Calculated properties

1. Ca3Mg7In4 (P-1), neutral Ca-on-Mg antisite (next to 2 Ca, 3 In and 5 Mg), 28-atom cell: GGA-PBEsol DOS near EF (about ±0.4 eV) 0.502 states/eV per atom
2. Mg2Sc2Pt3 (R-3m, rhombohedral): GGA-PBEsol DOS near EF (about ±0.4 eV) 0.475 states/eV per atom
3. NiAs-type PdTe, Ir on the Pd site (Ir_Pd), 1/16 substitution: vdW-DF-C09 DOS near EF (about ±0.4 eV) 0.526 states/eV per atom
4. Co5Sn7 (I4mm, tetragonal), Fe on the Co site (Fe_Co) (9-fold site), 1/15 substitution: r²SCAN DOS near EF (about ±0.4 eV) 0.606 states/eV per atom
5. ordered Ta0.125Nb0.875As0.125P0.875 (P2, monoclinic), neutral Ta-on-Nb antisite (Ta_Nb) (site 1 of 5), supercell size: 32 atoms: r²SCAN DOS near EF (about ±0.4 eV) 0.219 states/eV per atom
6. ZrTa4C5 (I4/mmm), neutral Zr vacancy, 50-atom cell: r²SCAN DOS near EF (about ±0.4 eV) 0.270 states/eV per atom
7. Ti2FeIr2CuAl2 (P-4m2), neutral Ti vacancy, 32-atom cell: vdW-DF3-opt1 DOS near EF (about ±0.4 eV) 0.450 states/eV per atom
8. Nb3Ru4Ga (R-3m, rhombohedral), Pd on the Ru site (Pd_Ru) (next to 3 Ga, 5 Nb and 6 Ru), doped with 25% palladium: HSE06 DOS near EF (about ±0.4 eV) 0.473 states/eV per atom